We ran r²SCAN on trigonal ordered MgS0.25Te0.75 (P3m1) and found that its Debye temperature derived from elastic moduli is 217.2 K.
When inverse Heusler Mn2CoSi (F-43m) is calculated with r²SCAN (remark: doubtful), the Debye temperature derived from elastic moduli is 589.3 K.
When rhombohedral CaCu2Ga (R-3m) (in the unit cell of CaCu2Al) is calculated with GGA-PBEsol, the Debye temperature derived from elastic moduli is 308.4 K.
When rhombohedral CsBiS2 (R3m) is calculated with HSE, the Debye temperature derived from elastic moduli is 205.7 K.